Within SCAN, YPt2Pb [P63/mmc] is found to have an average DOS within approximately ±0.4 eV of the Fermi level of 0.459 states/eV per atom.